Simulation summary

Compound	Case	Method	Remark	Mean internuclear distance r of the bonds taking part in the stretch [Å]
low-cristobalite SiO₂(101) (single-silanol coverage: 4.9 nm⁻²)	band of the Si-H stretch of SiH bonded to two N and O (one mode per cell) at the reacting site after the step O-SiMe3* + SiH(NMe2)3 → O-SiH(NMe2)2* + SiMe3(NMe2) (earlier: SiMe3(NMe2) binds at O-H and loses NMe2 as HNMe2), 1.6 nm² surface cell	rev-vdW-DF2	the product may have lower forms	1.486